| Formula | Case | Functional | Remark | Result |
|---|---|---|---|---|
| metal-ferroelectric-metal stack of (001)-oriented P4mm PbZr<sub>0.5</sub>Ti<sub>0.5</sub>O<sub>3</sub> and Pt(001) electrodes at zero bias | 17 cation planes thick, ending in PbO, ordered alloy, fcc Pt strained to fit the film, abrupt single-domain model, planes counted from the interface that the polarization points away from | r2SCAN+rVV10 | not checked against measurements | density of states at the Fermi level in cation plane 7 2e-05 per eV per cation; density of states at the Fermi level in cation plane 8 2.5e-06 per eV per cation; density of states at the Fermi level in cation plane 9 1.4e-06 per eV per cation; density of states at the Fermi level in cation plane 10 1.6e-06 per eV per cation; density of states at the Fermi level in cation plane 11 3.4e-06 per eV per cation; density of states at the Fermi level in cation plane 12 2.9e-05 per eV per cation |
| organosilicate glass (SiCOH) in porous form (methyl:Si = 2:3, cell formula Si<sub>27</sub>C<sub>18</sub>O<sub>45</sub>H<sub>54</sub>) | one H2O molecule, static, min.-energy site, 1 cell, d(center–nearest atom) = 2.43 Å in pristine glass, min. contact d(H···O) = 1.93 Å | r2SCAN+rVV10 | the glass is a bond-switching model | harmonic wavenumber of the guest with the glass held still (highest mode) 3760 cm-1; harmonic wavenumber of the guest with the glass held still (2nd highest mode) 3680 cm-1; harmonic wavenumber of the guest with the glass held still (3rd highest mode) 1640 cm-1; harmonic wavenumber of the guest with the glass held still (4th highest mode) 550 cm-1; harmonic wavenumber of the guest with the glass held still (5th highest mode) 460 cm-1; harmonic wavenumber of the guest with the glass held still (6th highest mode) 360 cm-1 |